Calculated properties

Within DFT-r2SCAN, a nearest-neighbor Hᵢ–C_{B} pair in c-BN (lowest formation energy configuration for each q) (remark: not checked against measurements) is found to have a relaxation volume (charge -2, Fermi level at the valence band top) of 10.9 Å³, a relaxation volume (charge -2, Fermi level at the conduction band bottom) of 9.9 Å³, a slope of the formation energy with tensile biaxial strain in the (001) plane (charge -2, Fermi level at the valence band top, minimum over orientations) of -534 meV/%, a slope of the formation energy with tensile biaxial strain in the (001) plane (charge -2, Fermi level at the valence band top, maximum over orientations) of -193 meV/%, a slope of the formation energy with tensile strain under uniaxial stress along [110] (charge -2, Fermi level at the valence band top, minimum over orientations) of -330 meV/% and a slope of the formation energy with tensile strain under uniaxial stress along [110] (charge -2, Fermi level at the valence band top, maximum over orientations) of 21 meV/%.
an adlayer of CH on Si-terminated IrSi(011) (axes b < a < c) (1.57 nm² cell) was studied in RPBE//rev-vdW-DF2 (remark: not checked against measurements), where its mean formation energy per adsorbate (0.6 per nm², against CH4(g) and H2(g)) equals 2.24 eV.
the gas-phase dissociative ionization e⁻ + SiCl2(OMe2) → SiCl2⁺ + Me2O + 2 e⁻ was studied in B2GP-PLYP-D3(BJ)//ωB97X-D3(BJ) (remark: not checked against measurements), where its thermochemical threshold energy at 0 K equals 10.18 eV.
Within DFT-HSE06, a nearest-neighbor Hᵢ–C_{O} pair in beta-Ga₂O₃ in C2/m, no. 12 (charge 0, spin 1/2, on the O site with 3 Ga at a mean 1.91 Å, about Cs symmetry, nucleus: O with 3 Ga at 1.84 to 1.94 Å, 3.0 Å from the atom with the most spin, mean of 2 alike) (remark: this charge is never the stable one) is found to have a net p spin on the atom (in its PAW sphere) of 0.011 electrons.